{"formula": "cubic Cu3SbS4", "sg": "P-43m, no. 215", "xc": "HSE06", "near-Fermi-level density of states (DOS, window half-width ≈ 0.2 eV) [states/eV per atom]": 0.095}
{"formula": "D022 niobium trialuminide", "xc": "PBEsol", "near-Fermi-level density of states (DOS, window half-width ≈ 0.2 eV) [states/eV per atom]": 0.164, "mean Fermi velocity ⟨v_F⟩ [10⁵ m/s]": 2.928}